Calculated properties

Within RPBE, a Rh3 Sb1 Te3(1 0 1) slab (Cm, monoclinic) is found to have a DFT (RPBE) adsorption energy for O* of 1.43 eV, a DFT-RPBE OH adsorption energy of 0.69 eV and a ΔE(*O) − ΔE(*OH) (GGA-RPBE) of 0.74 eV.